Ni2Al3 (P-3m1, no. 164), Fe impurity, element-rich limits at μi = μi(pure element) or where a vacancy formation energy reaches zero, other compounds neglected
functional: optB86b-vdW on r2SCAN geometries
remark: the same calculation in r2SCAN missed its lab check; this route is in doubt
activation energy for Ni-vacancy-mediated diffusion at equilibrium under Ni-rich conditions, referenced to the most stable site: 4.85 eV
activation energy for Ni-vacancy-mediated diffusion at equilibrium under Al-rich conditions, referenced to the most stable site: 3.02 eV

Ni3Si (Pm-3m, no. 221), La impurity, element-rich limits at μi = μi(pure element) or where a vacancy formation energy reaches zero, other compounds neglected
functional: DFT (r2SCAN)
remark: this method missed its lab check; this route is in doubt
activation energy for Ni-vacancy-mediated diffusion at equilibrium under Ni-rich conditions, referenced to the most stable site: 4.38 eV
activation energy for Ni-vacancy-mediated diffusion at equilibrium under Si-rich conditions, referenced to the most stable site: 1.48 eV